First-principles data

Task: estimate the AM05 result for Cs3MoO3Cl3 (space group R3, no. 146) (remark: doubtful: it includes the strain energy of another functional's geometry).
Answer: formation energy -2.10 eV per atom

Q: What does DFT (LDA) give for ZrNi3Ge2 (space group P6_3/mmc, no. 194) (at the lattice parameters of TiNi3Ge2)?
A: The density of states within about 0.4 eV of the Fermi level is 0.561 states/eV per atom.